Calculated properties

Si_2O≡Si dangling bond near the interface in Si(001)/SiO2/HfO2, 0.5 Å into the Si from interface 4, the lower (001) face of Si against SiO2, total charge 0, reaction: Si-H + H′2 → Si-H′ + HH′ by hybrid DFT (HSE06) (remark: one path at one site in one model; this method missed its lab check) → energy at the top of the reaction barrier, taking the isolated uncharged passivated site plus H2 in vacuum as zero 2.18 eV, EFS relative to isolated neutral passivated site + H2(g) -0.11 eV
N on O's site in amorphous In-Zn oxide (In:Zn = 1:1), at an O site originally bonded to In at 2.10 Å, In at 2.14 Å, In at 2.17 Å, In at 2.18 Å by HISS (remark: a learned potential made the glass; not checked against measurements, and a related check on crystals missed; a single hole may be bound too weakly; one site in one model) → effective Hubbard correlation energy U of the defect -0.84 eV